According to HSE06-D3(BJ)//r2SCAN+rVV10, the reaction O-Si(OEt)3* + NH2 → O-Si(OEt)2(OCHMe)* + NH3 (hydrogen abstraction by a radical; following O-H* + Si(OEt)4 → O-Si(OEt)3* + EtOH; the grafted Si is bonded to one O of the surface) on α-cristobalite SiO2(101) with 4.9 single silanols per nm² (1.63 nm² cell) (remark: not checked against measurements; no other adsorption site was searched) has an energy change on reactant adsorption (adsorbed minus separated) of -0.15 eV.

At the rev-vdW-DF2//r2SCAN+rVV10 level, the reaction O-H* + InMe3 → O-InMe2* + CH4 (first ligand exchange) on Si(111), with one OH on each top Si atom (1.15 nm² cell) (remark: not checked against measurements) shows an energy change on reactant adsorption (adsorbed minus separated) of -0.73 eV, a ΔE from infinitely separated reactants to infinitely separated products of -1.48 eV, a reaction energy from isolated reactants to adsorbed products (before desorption) of -1.66 eV and a desorption energy of the gas-phase product of 0.18 eV.